With r2SCAN+U shifted to the HSE06 gap, we obtain for NaCr2MoF8 (C2/m) an index of refraction along b at a wavelength of 589 nm of 1.54, a refractive index na at 589 nm of 1.55 and a refractive index at 589 nm normal to the ab plane of 1.57. With r2SCAN+U shifted to the HSE06 gap, we obtain for Na2ZnMn2O6 (C2/m) a refractive index at 589 nm normal to the ab plane of 2.01, a refractive index na at 589 nm of 2.31 and an index of refraction along b at a wavelength of 589 nm of 2.31. Calculations on CsRbSe3 (Cmc2_1) with r2SCAN+rVV10 shifted to the HSE06 gap yield a refractive index na at 589 nm of 3.06, an index of refraction along b at a wavelength of 589 nm of 2.14 and a real part of the refractive index for E ∥ c at 589 nm of 2.54. Calculations on Na2BiInO4 (P2/m) with r2SCAN shifted to the HSE06 gap yield a refractive index at 589 nm normal to the ab plane of 2.10, an index of refraction along b at a wavelength of 589 nm of 2.23 and a refractive index na at 589 nm of 2.29. With r2SCAN+rVV10 shifted to the HSE06 gap, we obtain for K2Sc2NpSe6 (C2/m) a refractive index at 589 nm normal to the ab plane of 2.30, an index of refraction along b at a wavelength of 589 nm of 2.68 and a refractive index na at 589 nm of 2.69. Calculations on rubidium nickel tribromide (P6_3/mmc) with r2SCAN+U+rVV10 shifted to the HSE06 gap yield an ordinary refractive index at 589 nm of 1.92 and a real part of the refractive index for E ∥ c at 589 nm of 1.95. With r2SCAN shifted to the HSE06 gap + SOC, we obtain for RbNaTlBi (R3m) an ordinary refractive index at 589 nm of 3.24 and a real part of the refractive index for E ∥ c at 589 nm of 2.93. With r2SCAN shifted to the HSE06 gap, we obtain for CuBeP (P4/nmm) an ordinary refractive index at 589 nm of 4.21 and a real part of the refractive index for E ∥ c at 589 nm of 4.07.